{"compound": "scheelite LiGdF4", "method": "PBE+D3", "static dielectric constant ε0": 8.8}